Computed values

| compound | symmetry | functional | result | lab value |
|---|---|---|---|---|
| V5Ga2Si | I4/mcm | DFT (r2SCAN) | distance between nearest gallium atoms 2.43 Å; minimum vanadium–gallium bond distance d_min 2.48 Å; distance between nearest vanadium atoms 2.48 Å; minimum vanadium–silicon bond distance d_min 2.57 Å | - |
| TmPdSn | P-62m, hexagonal | DFT (r2SCAN) | K_0 108 GPa | - |
| KCu₅V₃O₁₃ | P-1, triclinic | DFT (r2SCAN) | average electron effective mass 5.30 m₀ | - |
| Ba(C2H2O4)(C2O4)·2H2O | C2/c | r2SCAN+rVV10 | elastic stiffness constant C11 70.9 GPa; elastic stiffness constant C12 31.7 GPa; elastic stiffness constant C13 18.7 GPa; elastic stiffness constant C22 61.6 GPa; elastic stiffness constant C23 12.2 GPa; elastic stiffness constant C33 55.2 GPa | - |
| YZrCu | P4/nmm, tetragonal | DFT (r2SCAN) | average Bader volume of Y 19.4 Å^3; average Bader volume of Zr 18.7 Å^3; average Bader volume of Cu 29.7 Å^3 | - |
| YbCoC₂ | Amm2, orthorhombic | DFT (r2SCAN) | shear modulus 96.8 GPa; E 240 GPa; Poisson's coefficient ν 0.24; crystal density 9.09 g/cm³; K 140 GPa; universal anisotropy index (5G_V/G_R + K_V/K_R − 6) 0.65 | - |
| Ca₂MnWO₆ | R3, rhombohedral | r2SCAN+U | ΔE_hull 25 meV/atom; crystal density 5.58 g/cm³ | - |
| C₁₂H₁₀CoN₆O₆ | P2₁/c, monoclinic | r2SCAN+rVV10 | computed lowest direct bandgap 1.63 eV | - |
| Pb₂MnSnBr₈ | P2/m, monoclinic | hybrid DFT (HSE06) | maximum absolute local magnetic moment on Mn (atomic-sphere integration) 4.57 Bohr magnetons | - |
| Ni8GaSb2 | C2/m | DFT (r2SCAN) | worst-axis ρ_0λ 13.5 ×10⁻¹⁶ Ω m² | - |
| SrAg₁₀Ga₂ | Fmmm, orthorhombic | DFT (r2SCAN) | g(E_F) 0.29 per eV per atom | - |
| K2MnI2Br4 | C2/m | hybrid DFT (HSE06) | maximum absolute local magnetic moment on Mn (atomic-sphere integration) 3.77 Bohr magnetons; maximum absolute local magnetic moment on I (atomic-sphere integration) 0.16 Bohr magnetons | - |
| Cs₂Cu₂MgBr₆ | C2/m, monoclinic | r2SCAN+rVV10 | V/N 30.0 Å³ per atom | - |
| Tl₂InSnBr₅ | Cmc2₁, orthorhombic | r2SCAN+rVV10 | per-atom electron population of the occupied Tl(6s) states 1.9; VBM-referenced center of mass of the occupied Tl 6s partial DOS -4.31 eV; per-atom electron population of the occupied Tl(6p) states 0.8; per-atom electron population of the occupied In(5s) states 1.9; VBM-referenced center of mass of the occupied In 5s partial DOS -2.58 eV; per-atom electron population of the occupied In(5p) states 0.9 | - |
| Rb₂K₃IrO₆ | C2/m, monoclinic | DFT (r2SCAN) | effective mass of electrons at an angle of 3° to the crystallographic c axis 14 m₀; effective mass of electrons along the crystallographic b axis 26 m₀ | - |
| kosnarite (KZr₂(PO₄)₃) | - | DFT (r2SCAN) | shear modulus 49.0 GPa; E 130 GPa; Poisson's coefficient ν 0.32; crystal density 3.15 g/cm³; K 123 GPa; universal anisotropy index (5G_V/G_R + K_V/K_R − 6) 0.62 | density 3.206 g/cm³ (kosnarite, single crystal, calculated from X-ray cell) |
| C₂₀H₁₈N₂O₈ | P-1, triclinic | r2SCAN+rVV10 | average C Bader charge 0.43 e; average H Bader charge 0.23 e; average O Bader charge -1.25 e; average N Bader charge -1.37 e | - |
| C₁₂H₁₉BiN₂O₄S | Pc, monoclinic | r2SCAN+rVV10 | modulus of the sulfur nuclear quadrupole coupling e²Qq/h 5.58 MHz; highest-frequency S NQR line 3.06 MHz | - |
| Ba₂Ca₆Ir | Fm-3m, cubic | DFT (r2SCAN) | average Ba Bader charge 0.62 e; average Ca Bader charge 0.43 e; average Ir Bader charge -3.84 e | - |
| CsAg₃ZrTe₄ | P2₁/m, monoclinic | r2SCAN+rVV10 | modulus of the zirconium nuclear quadrupole coupling e²Qq/h 2.13 MHz; highest-frequency Zr NQR line 0.626 MHz | - |
| FeCo₃Ir | C2/m, monoclinic | DFT (r2SCAN) | V/N 12.0 Å³ per atom | - |
| Mg₁₄CdZnO₁₆ | Pmmm, orthorhombic | DFT (r2SCAN) | average Mg Bader charge 1.75 e; average Cd Bader charge 1.23 e; average Zn Bader charge 1.30 e; average O Bader charge -1.69 e | - |
| ScHf₂ | C2/c, monoclinic | DFT (r2SCAN) | g(E_F) 0.79 per eV per atom | - |
| CaMn₄S₈ | R-3m, rhombohedral | DFT (r2SCAN) | minimum manganese–sulfur bond distance d_min 2.39 Å; minimum calcium–sulfur bond distance d_min 2.65 Å | - |
| Pd₄Au₃Bi | I4/mmm, tetragonal | hybrid DFT (HSE06) | computed bandgap 0.00 eV | - |
| Tb₂OSeF₂ | P6₃/m, hexagonal | DFT (r2SCAN) | energy separation between the two highest valence bands 0.00 eV | - |
| LaGa₄Al | Cmcm, orthorhombic | DFT (r2SCAN) | distance between nearest gallium atoms 2.54 Å; minimum gallium–aluminum bond distance d_min 2.59 Å; minimum lanthanum–gallium bond distance d_min 3.03 Å | - |
| Sr4SbSe2Cl | I4/mmm | r2SCAN with spin–orbit coupling | SOC-induced valence-band spin splitting 0.00 meV; VB spin-splitting coefficient α 0.00 eV Å; energy separation of the spin-split conduction bands 0.00 meV; linear spin-splitting coefficient of the conduction band 0.00 eV Å | - |
| BaZr2O5 | C2/m | r2SCAN shifted to the HSE06 gap | E_onset (direct absorption, α = 1/μm) 5.40 eV; computed excess of the optical onset over the energy gap 0.75 eV; E_onset (direct absorption, α = 10/μm) 6.02 eV; optical absorption coefficient for vertical transitions at a wavelength of 589 nm 0.00 per μm; ideal PCE at 0.5 μm absorber thickness (direct transitions only) 0.0 % | - |
| Ba₂ScNpO₆ | Fm-3m, cubic | r2SCAN+U | largest spin magnetic moment in an atom-centered sphere 1.82 Bohr magnetons | - |
| Ta₂Ir₂SnGe | Pm, monoclinic | r2SCAN shifted to the HSE06 gap | computed excess of the optical onset over the energy gap 0.74 eV; E_onset (direct absorption, α = 10/μm) 2.58 eV; optical absorption coefficient for vertical transitions at a wavelength of 589 nm 0.22 per μm; ideal PCE at 0.5 μm absorber thickness (direct transitions only) 11.8 % | - |
| In6WO12 | R-3 | DFT (r2SCAN) | in-plane (ab) hole effective mass 8.0 m₀; hole effective mass along the c axis 5.6 m₀ | - |